DFT results

compound & space group & system & theory & result \\
\hline
4H-carborundum & P6$_3$mc & Rh interstitial defect ($\mathrm{Rh_{i}}$), 4H polytype, charge +2, spin 1/2, about Cs symmetry, nucleus: C with 4 Si at 1.91 to 2.01 Å and 1 Rh at 2.20 Å, 2.2 Å from the atom with the most spin, mean of 2 alike & DD-PBE0 on HSE06 geometries & ¹³C isotropic hyperfine parameter a$_{iso}$ 8.51 MHz; dipolar ¹³C hyperfine coupling constant T (A∥ = a$_{iso}$ + 2T) 2.10 MHz; net spin within the atom's Voronoi cell 0.014 electrons \\
cubic diamond (carbon) & - & substitutional Zr atom (ZrC), charge +1, spin 1/2, about Cs symmetry, nucleus: C with 3 C at 1.46 to 1.53 Å and 1 Zr at 1.90 Å, with the most spin, mean of 2 alike & HSE06 hybrid DFT & ¹³C isotropic hyperfine parameter a$_{iso}$ 36.5 MHz; dipolar ¹³C hyperfine coupling constant T (A∥ = a$_{iso}$ + 2T) 32.6 MHz; net spin within the atom's Voronoi cell 0.254 electrons; l = 0 projected spin population in the atom's PAW sphere 0.011 electrons; net p-electron spin within the atom's projector augmented-wave sphere 0.172 electrons \\